{"formula": "clean RuAl(110) surface", "case": "C atom (bonded to H and 2 C, and to Ru of the surface; one of 4 alike) of intact adsorbed phenol, adsorbed at a surface density of 1.00 × 10¹⁴ per cm²", "xc": "r²SCAN ΔSCF on r²SCAN+rVV10 geometries", "remark": "its lab check passed, but had no case like this", "C 1s binding energy (referenced to the Fermi level, calibrated to one measured line) [eV]": 284.24}
{"formula": "bare Al(111)", "case": "C atom (in C2H5; bonded to 2 H and C, and to Al of the surface) of reacted GaEt3 (split into C4H10Ga (on Al) and C2H5 (on Al)), coverage 0.91 per nm²", "xc": "r²SCAN ΔSCF on r²SCAN+rVV10 geometries", "remark": "its lab check passed, but had no case like this; other products may be lower", "C 1s binding energy (referenced to the Fermi level, calibrated to one measured line) [eV]": 283.15}
{"formula": "OH-terminated α-cristobalite SiO2(101) bearing 4.9 single Si–OH groups per square nanometer", "case": "C atom (in C9H17N2O3Ti; bonded to H and 2 C; C-C 1.34 to 1.47 Å) of the adsorbed product of the step O-Ti(C5H5)(NMe2)2* + O3 → O-Ti(NMe2)2(C5H5O3)* (earlier: TiCp(NMe2)3 binds at O-H and loses NMe2 as HNMe2), adsorbed at a surface density of 0.61 × 10¹⁴ per cm²", "xc": "r²SCAN ΔSCF on r²SCAN+rVV10 geometries", "remark": "its lab check passed, but had no case like this; the product may have lower forms", "C 1s BE (vs. E_vac of the adsorbate-free surface, one-point calibration to experiment) [eV]": 290.40}
{"formula": "pristine β-Si3N4(10-10)", "case": "C atom (in C2H3O2; bonded to 3 H and C) of reacted acetic acid (split into C2H3O2 (on Si) and H (on N)), adsorbed at a surface density of 0.76 × 10¹⁴ per cm²", "xc": "r²SCAN ΔSCF on r²SCAN+rVV10 geometries", "remark": "its lab check passed, but had no case like this; other products may be lower; less sure, as electrons probably drifted into a level that the hole pulls down", "C 1s BE (vs. E_vac of the adsorbate-free surface, one-point calibration to experiment) [eV]": 292.60}